We ran HSE on L12 UAl3 (remark: not the ground state) and found that its net moment is 0.7 μB/atom.